Computed values

crystal  symmetry  case  functional  remark  result  observed
1T-SnSe2  P-3m1  -3% uniaxial strain along [1-100]  revPBE+D3(BJ)  -  minimum optical phonon frequency ω_min at the Γ point (imaginary modes negative) 132.2 cm-1  -
HfSSe  P3m1  -  PBE+D3(BJ)  -  minimum optical phonon frequency ω_min at the Γ point (imaginary modes negative) 109.4 cm-1  -
BaCa2P2  Cmc21  -  MACE-MPA-0 (machine-learned potential)  -  minimum optical phonon frequency ω_min at the Γ point (imaginary modes negative) 54.42 cm-1  -
rhombohedral Mn3CoO4  R-3m  -  MACE-MPA-0 (machine-learned potential)  -  minimum optical phonon frequency ω_min at the Γ point (imaginary modes negative) 91.46 cm-1  -
zinc-blende GaBi  F-43m  -3% biaxial strain in the (110) plane, other dimensions held  RPBE  -  minimum optical phonon frequency ω_min at the Γ point (imaginary modes negative) 180.8 cm-1  -
tetragonal SrPbTi2O6  I4mm  -  PBE  -  minimum optical phonon frequency ω_min at the Γ point (imaginary modes negative) 75.02 cm-1; ⟨ε∞⟩ 6.280; orientationally averaged refractive index in the long-wavelength limit 2.506; optical birefringence (extraordinary minus ordinary) -0.147  Pb0.5Sr0.5TiO3 (alloy): refractive index = 2.27 (film, at 532 nm)
hexagonal SiO2  P6222  -  PET-OMAD-S+D3(BJ) (machine-learned potential)  -  minimum optical phonon frequency ω_min at the Γ point (imaginary modes negative) -70.44 cm-1  -
rhombohedral Ni4PdCuSn2  R-3m  -  PET-OMat-S (machine-learned potential)  -  minimum optical phonon frequency ω_min at the Γ point (imaginary modes negative) 75.09 cm-1  -
rhombohedral InAlO3  R3m  +1.6% strain along the [0001] axis, no transverse cell relaxation  PBE  -  minimum optical phonon frequency ω_min at the Γ point (imaginary modes negative) 172.2 cm-1  -
orthorhombic ordered Ge0.875Si0.125  Pmm2  (100) biaxial strain, ε∥ = +3%, ε⊥ = 0  Tersoff (force field)  -  minimum optical phonon frequency ω_min at the Γ point (imaginary modes negative) 108.7 cm-1  -
hexagonal HgBaBi  P-6m2  -  PBE  -  minimum optical phonon frequency ω_min at the Γ point (imaginary modes negative) -37.98 cm-1  -
rhombohedral YSc2Al2N5  R-3m  -  MACE-MPA-0 (machine-learned potential)  -  minimum optical phonon frequency ω_min at the Γ point (imaginary modes negative) 95.96 cm-1  -
rhombohedral ordered PbSe0.5Te0.5  R-3m  under biaxial strain of +0.5% in the (0001) plane  PBE  -  minimum optical phonon frequency ω_min at the Γ point (imaginary modes negative) 12.96 cm-1  -
alpha-LiAlO2  R-3m  -  PBEsol  -  minimum optical phonon frequency ω_min at the Γ point (imaginary modes negative) 255.8 cm-1; ⟨ε∞⟩ 3.113  -
monoclinic ThCN  C2/m  under biaxial strain of -2% in the (100) plane  r²SCAN  -  minimum optical phonon frequency ω_min at the Γ point (imaginary modes negative) 92.78 cm-1; ⟨ε∞⟩ 6.663; orientationally averaged refractive index in the long-wavelength limit 2.581  -
tetragonal ordered Ga0.5Sc0.5N  P4/mmm  -  PET-MAD-S 1.6 (machine-learned potential)  -  minimum optical phonon frequency ω_min at the Γ point (imaginary modes negative) 110.0 cm-1  -
WNi  P4/mmm  -  CHGNet 0.3.0 (machine-learned potential)  -  minimum optical phonon frequency ω_min at the Γ point (imaginary modes negative) 124.6 cm-1  -
trigonal Al6P5As  P3m1  -  GFN1-xTB (tight binding)  -  minimum optical phonon frequency ω_min at the Γ point (imaginary modes negative) 47.29 cm-1  -
InSb-I  -  under biaxial strain of +3% in the (001) plane  PBEsol  doubtful: differences from other cells or methods may come from unequal k-meshes, smearings or other settings  minimum optical phonon frequency ω_min at the Γ point (imaginary modes negative) 165.8 cm-1  -
hcp Ru  P63/mmc  -  PET-OMAD-S (machine-learned potential)  -  minimum optical phonon frequency ω_min at the Γ point (imaginary modes negative) 208.1 cm-1  -
orthorhombic HfWO5  Pmn21  -  PET-OMat-S (machine-learned potential)  -  minimum optical phonon frequency ω_min at the Γ point (imaginary modes negative) -60.33 cm-1  -
orthorhombic MgGeN2  Ima2  -  PET-OMat-S (machine-learned potential)  -  minimum optical phonon frequency ω_min at the Γ point (imaginary modes negative) -236.3 cm-1  -
rhombohedral ordered GaP0.4As0.4Sb0.2  R3m  -  GFN1-xTB (tight binding)  -  minimum optical phonon frequency ω_min at the Γ point (imaginary modes negative) 23.54 cm-1  -
monoclinic GaInAlN3  C2/m  -  PBEsol  -  minimum optical phonon frequency ω_min at the Γ point (imaginary modes negative) 111.8 cm-1; ⟨ε∞⟩ 7.685; orientationally averaged refractive index in the long-wavelength limit 2.772  -
orthorhombic TaNb2P3  Immm  -  PET-MAD-S 1.6 (machine-learned potential)  -  minimum optical phonon frequency ω_min at the Γ point (imaginary modes negative) -125.5 cm-1  -
cubic Sn2MgIn  Fm-3m  -  PET-OMAD-S (machine-learned potential)  -  minimum optical phonon frequency ω_min at the Γ point (imaginary modes negative) 61.41 cm-1  -
ordered MoTe1.5S0.5  -  2D slab, in-plane strain: +1.2%, biaxial  r²SCAN  -  minimum optical phonon frequency ω_min at the Γ point (imaginary modes negative) 85.52 cm-1  -
half-Heusler TiCoSb  -  (111) biaxial strain, ε∥ = -3%, ε⊥ = 0  PBEsol  -  minimum optical phonon frequency ω_min at the Γ point (imaginary modes negative) 261.7 cm-1; ⟨ε∞⟩ 19.11; orientationally averaged refractive index in the long-wavelength limit 4.371  -
hexagonal BN  -  +3% [11-20] uniaxial strain  GFN1-xTB (tight binding)  -  minimum optical phonon frequency ω_min at the Γ point (imaginary modes negative) 18.42 cm-1  -
Al4PAs2Sb  Pm  -  PBE  -  minimum optical phonon frequency ω_min at the Γ point (imaginary modes negative) 69.06 cm-1  -
orthorhombic InB5N3P3  Amm2  -  PET-OMat-S+D3(BJ) (machine-learned potential)  -  minimum optical phonon frequency ω_min at the Γ point (imaginary modes negative) -250.6 cm-1  -
tetragonal ordered IrGe0.5Si0.5  P4/mmm  -  PET-OMat-S (machine-learned potential)  -  minimum optical phonon frequency ω_min at the Γ point (imaginary modes negative) -41.92 cm-1  -